Computed values

* La4MgAgZn2 [R-3m]: DFT (r2SCAN) 450 nm reflectance 58 %, 550 nm reflectance 59 %, 633 nm reflectance 59 %, 650 nm reflectance 59 %
* Y2HfPt9 [P4/mmm]: DFT (r2SCAN) 450 nm reflectance 63 %, 550 nm reflectance 60 %, 633 nm reflectance 55 %, 650 nm reflectance 54 %
* In3BiSe [P21/m]: r²SCAN+rVV10 450 nm reflectance 55 %, 550 nm reflectance 53 %, 633 nm reflectance 53 %, 650 nm reflectance 53 %
* β-DyAl3 [R-3m]: DFT (r2SCAN) 450 nm reflectance 60 %, 550 nm reflectance 60 %, 633 nm reflectance 61 %, 650 nm reflectance 61 %
* Ca4La2Sb3O2 [I4/mmm]: r²SCAN+rVV10 450 nm reflectance 33 %, 550 nm reflectance 34 %, 633 nm reflectance 28 %, 650 nm reflectance 28 %
* ScZr2Ni2 [C2/m]: DFT (r2SCAN) 450 nm reflectance 53 %, 550 nm reflectance 52 %, 633 nm reflectance 54 %, 650 nm reflectance 55 %
* ScZr2InN [P4/mmm]: DFT (r2SCAN) 450 nm reflectance 56 %, 550 nm reflectance 55 %, 633 nm reflectance 47 %, 650 nm reflectance 46 %
* ZrRhIrIn [I-4m2]: DFT (r2SCAN) 450 nm reflectance 47 %, 550 nm reflectance 50 %, 633 nm reflectance 49 %, 650 nm reflectance 50 %
* Nb2MoPd [P4/mmm]: DFT (r2SCAN) 450 nm reflectance 64 %, 550 nm reflectance 62 %, 633 nm reflectance 58 %, 650 nm reflectance 58 %
* La4Bi2SbTe [P2/m]: r²SCAN+rVV10 450 nm reflectance 36 %, 550 nm reflectance 36 %, 633 nm reflectance 36 %, 650 nm reflectance 36 %
* gold monosulfide [C2/c]: DFT (r2SCAN) 450 nm reflectance 42 %, 550 nm reflectance 43 %, 633 nm reflectance 48 %, 650 nm reflectance 49 %
* Sr2Ca3Mg4 [P-3m1]: DFT (r2SCAN) 450 nm reflectance 57 %, 550 nm reflectance 62 %, 633 nm reflectance 65 %, 650 nm reflectance 66 %
* CaLa3Sn12 [P4/mmm]: DFT (r2SCAN) 450 nm reflectance 68 %, 550 nm reflectance 73 %, 633 nm reflectance 75 %, 650 nm reflectance 76 %
* La4SiAs2S [P2/m]: r²SCAN+rVV10 450 nm reflectance 32 %, 550 nm reflectance 28 %, 633 nm reflectance 32 %, 650 nm reflectance 33 %
* La4IrTeS2 [P2/m]: r²SCAN+rVV10 450 nm reflectance 32 %, 550 nm reflectance 28 %, 633 nm reflectance 22 %, 650 nm reflectance 22 %
* LaMg2GaGe [I4mm]: DFT (r2SCAN) 450 nm reflectance 52 %, 550 nm reflectance 51 %, 633 nm reflectance 53 %, 650 nm reflectance 53 %